{"compound": "Mo3S5Te", "system": "substitutional iodine impurity at the sulfur site (I_S) (site 3 of 5) in a sheet, 1 of 15 replaced", "method": "HSE06 hybrid DFT", "net spin magnetization integrated over the cell [Bohr magnetons]": 1, "largest atomic spin magnetic moment [Bohr magnetons]": 0.621}
{"compound": "MnSb4Se7", "space_group": "C2/m", "system": "neutral selenium-site vacancy (V_Se) (next to 1 Mn and 3 Sb), calculated in a cell of 36 atoms", "method": "TM", "remark": "not the ground state", "net spin magnetization integrated over the cell [Bohr magnetons]": 14.99, "largest atomic spin magnetic moment [Bohr magnetons]": 4.297}